Simulation summary

Formula; Space group; Case; Functional; Result
Au2AgZn; P4/mmm; at 4 GPa; r2SCAN; volume 16.0 Å³ per atom
tetragonal PbTiO3; P4mm; +1.2% shear strain between [100] and [001]; HSE06; computed smallest direct gap 3.881 eV